Q: What does PBEsol give for the (11-20) surface of GeSb2Se2Te2 (R-3m) (8.5 Å film) (remark: doubtful)?
A: The work function is 4.34 eV.

Q: What does PBE give for a silver substitutional on germanium (Ag_Ge) in rutile germanium oxide (sublattice concentration 1/8) (remark: doubtful)?
A: The net spin moment of the cell is 0.499 μB and the largest spin moment on one atom is 0.171 μB.

Task: estimate the r²SCAN result for neutral titanium on the gold site (Ti_Au) in β-Ti3Au (Pm-3n) (supercell size: 32 atoms).
Answer: density of states within about 0.4 eV of the Fermi level 1.164 states/eV per atom

Task: estimate the LDA result for the (11-20) facet of KTiSe2 (R3m) (film 5.6 angstroms in thickness).
Answer: net magnetic moment 0.00 μB/atom